V3MgO9 (C2/c, monoclinic); r2SCAN meta-GGA; shear modulus of elasticity: 17.7 GPa; tensile modulus: 43.7 GPa; ν: 0.24; crystal density: 2.58 g/cc; B: 26.9 GPa; universal anisotropy index A^U: 0.86